When K on the Al site in wurtzite AlN (net charge -2 per defect, number density 1 x 10^20/cm^3, scattering by free charge carriers excluded) is calculated with r²SCAN + T-matrix and Boltzmann transport (remark: this method missed its lab check on dopants that give free carriers; the defect's scattering is probably a little low), the mean phonon-defect scattering rate τ⁻¹ at a frequency of 2 THz is 2.1 ns⁻¹, the mean phonon-defect scattering rate τ⁻¹ at a frequency of 3 THz is 31 ns⁻¹, the mean phonon-defect scattering rate τ⁻¹ at a frequency of 4 THz is 410 ns⁻¹, the mean phonon-defect scattering rate τ⁻¹ at a frequency of 6 THz is 130 ns⁻¹, the mean phonon-defect scattering rate τ⁻¹ at a frequency of 8 THz is 120 ns⁻¹ and the mean phonon-defect scattering rate τ⁻¹ at a frequency of 12 THz is 130 ns⁻¹.
When Ta single atom on free-standing 1L h-BN with a four-atom vacancy cluster (one N plus three neighbours) terminated by 6 H, one per rim atom is calculated with rev-vdW-DF2 on r²SCAN+rVV10 geometries (remark: the same calculation in r2SCAN+rVV10 missed its lab check), the energy at the penetration transition state, referenced to the free atom is -0.33 eV and the transition-state energy of through-layer migration, adatom on the pristine layer as reference is 0.33 eV.
We ran LAK + Landauer transport on Cu at the Σ3(111)[1-10] coherent twin boundary in fcc Ir (solute in place of Ir, solute density per area 3.12 nm⁻²) (remark: the same calculation in r2SCAN missed its lab check on pure metals' clean boundaries; may not be converged) and found that its additional specific resistance due to the solute is 0.224 fΩ m², its area-specific resistance is 0.323 fΩ m², its R̄ is 37.5 % and its specific Landauer conductance (per unit area) is 1.161 ×10¹⁵ S/m².
We ran r²SCAN+rVV10 on the reaction SiH3CH3(g) → SiH2CH3* + H* (dissociative adsorption) at the two atoms of one dimer (bare Si and bare Si) on adsorbate-free Si(001)-(2×1) with one As atom immediately below the reaction site (cell cross-section 2.36 nm² parallel to the surface) (remark: its electronic state is in doubt) and found that its ZPE(TS) − ZPE(adsorbed state) is -0.02 eV and its zero-point vibrational contribution to ΔE_ads in the pre-reaction state is 0.03 eV.
We ran ωB97X-D3(BJ) on the TS of the silylation PtCl2(CO)2(g) + SiH2Cl2(g) → Pt(SiHCl2)Cl(CO)2(g) + HCl(g) (step 2 of the 2-step path with 2S+1 = 1) and found that its r(H–Cl) for the bond made in the reaction is 1.78 angstrom and its Mayer bond order for the hydrogen–chlorine bond established in the course of the reaction is 0.36.
When Si on the N site in ordered In0.125Al0.875N (Cm) (ordered alloy, Wyckoff position 2a, coordinated by 4 Al at an average distance of 1.94 Å) is calculated with r2SCAN, the Si–N nearest-neighbour bond length for charge +5 is 1.87 angstrom, the distance of the Si atom from the lattice site, charge +5 is 1.60 angstrom, the Si–Al nearest-neighbour bond length for charge +1 is 2.31 angstrom, the distance of the Si atom from the lattice site, charge +1 is 0.16 angstrom, the Si–Al nearest-neighbour bond length for charge 0 is 2.29 angstrom and the distance of the Si atom from the lattice site, charge 0 is 0.14 angstrom.
When Pca2₁ Hf0.5Zr0.5O2 ((111) film, in-plane biaxial strain 0%, a single quasi-random Hf16Zr16O64 configuration) is calculated with r²SCAN+rVV10, the density is 8.271 g/cc and the effective polar phonon wavenumber is 310 cm^-1.
When an In atom (bonded to 5 O; 3.54 Å from the defect) at an O vacancy (charge +2; the missing O was bonded to 2 In and 1 Zn; nearest metals In at 2.2 Å, Zn at 2.3 Å, In at 2.4 Å, Ga at 3.2 Å and In at 3.5 Å) in amorphous InGaZnO4 of low density (4.75 g/cm³) is calculated with HSE06 on r²SCAN geometries (remark: such values missed their lab check, which had only other elements; a learned potential made the glass; includes a lasting rearrangement of the glass), the C_Q(¹¹⁵In) is 380 MHz.
We ran RPBE-D3//r²SCAN+rVV10 on RuCpEt(CO)2 adsorbed on diamond(100)-(2×1), with one H on each dimer atom (molecular adsorption, coverage 0.99 nm⁻²) (remark: not checked against measurements) and found that its adsorbate binding energy E_b (more negative = stronger binding) is -0.57 eV.
We ran optB88-vdW//rev-vdW-DF2 on CH3CH(CH3)NC(CH3)O* dissociation to CH3CH(CH2)NC(CH3)O* + H* at the (0001) surface of cobalt (remark: not checked against measurements) and found that its reaction energy with each species adsorbed separately is 0.11 eV.
When the gas-phase dissociation InCl(NMe3)⁺ → InCl + NMe3⁺ is calculated with ωB97M-V//ωB97X-D3(BJ) (remark: not checked against measurements), the dissociation energy at 0 K is 0.53 eV.
When gaseous B(OEt)3 (name: triethoxyborane (TEB)) is calculated with ωB97M-V without VV10//ωB97X-D3(BJ) (remark: not checked against measurements), the isotropic static electronic polarizability is 15.1 Å^3.
We ran r2SCAN on an O atom (bonded to 3 In at 2.07 to 2.17 Å) in amorphous In-Ga-Zn-O (In:Ga:Zn = 4:2:3) (defect-free, melt-quenched sample 5) (remark: such values missed their lab check; a learned potential made the glass) and found that its ¹⁷O quadrupolar coupling constant C_Q is 4.44 MHz and its asymmetry parameter η of the electric field gradient tensor is 0.30.
When a freestanding 0.45 nm (110) film of TiN (Fm-3m) (3-atomic-layer film with current flowing along [1-10] at 300 K) is calculated with RPBE on rescaled r²SCAN geometries (remark: not checked against measurements), the Sharvin conductance per width G_Sh/W at a Fermi-level offset of -0.2 eV is 4.86 G₀/nm, the Sharvin conductance per width G_Sh/W at a Fermi-level offset of -0.1 eV is 5.15 G₀/nm, the Sharvin conductance per width G_Sh/W at a Fermi-level offset of +0.1 eV is 6.28 G₀/nm and the Sharvin conductance per width G_Sh/W at a Fermi-level offset of +0.2 eV is 6.91 G₀/nm.
We ran transition-state theory on rev-vdW-DF2//r²SCAN+rVV10 on the reaction Cl* + MoOCl4 → MoOCl5* (bound by one of its O in the place of that Cl) on chlorinated monoclinic HfO2(-111), with 2.3 terminal Cl and 6.9 bridging Cl per nm² (1.31 nm² cell, gas at 10 Pa) (remark: this method missed its lab check on sticking probabilities; includes the strain of a crowded layer; the product can fall back, so it assumes a further step that takes 1 s) and found that its log10 of the site-normalised net rate (s⁻¹) at 150 °C, parallel reactions not considered is -14.4, its log10 of the site-normalised net rate (s⁻¹) at 250 °C, parallel reactions not considered is -14.3, its log10 of the site-normalised net rate (s⁻¹) at 350 °C, parallel reactions not considered is -14.2 and its log10 of the site-normalised net rate (s⁻¹) at 450 °C, parallel reactions not considered is -14.1.
When Nb in an interstitial position in c-Si (charge 0, spin 1/2, about C3v symmetry, nucleus: Si with 4 Si at 2.31 to 2.35 Å, 4.84 Å from the atom with the most spin) is calculated with PBEsol on HSE06 geometries (remark: sensitive to the k-mesh), the site spin magnetisation (Voronoi-cell integration) is 0.027 electrons.